When Cu₅Pd₃ (space group Cmmm) is calculated with r²SCAN, the unit-cell parameter a is 6.965 angstrom, the unit cell dimension b is 7.685 angstrom and the cell length c is 3.842 angstrom.

We ran r²SCAN on Al substituting for Hg (7-fold site) in CsHg (space group P-1) (1 in 16) and found that its unit-cell parameter a is 7.260 angstrom, its unit cell dimension b is 7.637 angstrom, its cell length c is 7.674 angstrom, its average distance from the dopant site to its 2 nearest neighbors is 2.694 angstrom and its relative change in mean atomic volume is -0.152 %.

When Al₄Co₅Ge (space group P4/mmm) is calculated with PBEsol, the unit-cell parameter a is 2.832 angstrom and the cell length c is 14.16 angstrom.

We ran r²SCAN on an In-on-Ga substitution (In_Ga) in GaFe₅ (space group C2/m) (1 in 4) and found that its unit-cell parameter a is 4.019 angstrom, its unit cell dimension b is 11.99 angstrom, its cell length c is 3.091 angstrom, its average distance from the dopant site to its 14 nearest neighbors is 2.740 angstrom and its relative change in mean atomic volume is 2.471 %.